Computed values

compound & symmetry & theory & bulk modulus [GPa] \\
\hline
O1 S3 Zn4 & P-43m & PET-OMAD-S (machine-learned potential) & 88 \\